Calculated properties

orthorhombic AsTeZr (space group Immm, #71) by DFT-r2SCAN -> magnetization M 0.00 μB per atom
tetragonal MnScZn (space group P4_122, #91) by DFT-r2SCAN -> magnetization M 0.00 μB per atom
NaBF4 (space group P-4) by DFT-r2SCAN -> magnetization M 0.00 μB per atom
MoB (space group P-6m2) by DFT-PBE -> magnetization M 0.00 μB per atom
hexagonal Ce2GdSi6 (space group P6/mmm, #191) by DFT-r2SCAN -> magnetization M 0.00 μB per atom
monoclinic Au3Bi2CsK2 (space group C2/m, #12) by r2SCAN+rVV10 -> magnetization M 0.00 μB per atom
rhombohedral BaMo6S2Se6 (space group R-3, #148) by DFT-PBE -> magnetization M 0.00 μB per atom
hexagonal CsF3Pd (space group P6_3/mmc, #194) by DFT-r2SCAN -> magnetization M 0.13 μB per atom
orthorhombic FeO8SbV2 (space group Imm2, #44) by r2SCAN+U -> magnetization M 0.00 μB per atom
trigonal HfMg3O14Pb3S2 (space group P321, #150) by r2SCAN+rVV10 -> magnetization M 0.00 μB per atom
cubic CoNi4Zr (space group F-43m, #216) by DFT-r2SCAN -> magnetization M 0.44 μB per atom
epsilon-FeSi (space group P213) by DFT-PBE -> magnetization M 0.00 μB per atom [measured: FeSi (phase not stated): saturation moment per atom 0.1 μB (5 K, disordered alloy, per Fe atom, magnetisation measurements)]
orthorhombic AsFeSc (space group Pnma, #62) by DFT-r2SCAN -> magnetization M 0.68 μB per atom
tetragonal F7Ti2 (space group I4/mmm, #139) by r2SCAN+U (remark: the magnetic order is undecided) -> magnetization M 0.11 μB per atom
tetragonal CoLaNiSi2 (space group I-4m2, #119) by DFT-r2SCAN -> magnetization M 0.31 μB per atom
monoclinic MnO6SiSr2 (space group P2_1/m, #11) by r2SCAN+U -> magnetization M 0.00 μB per atom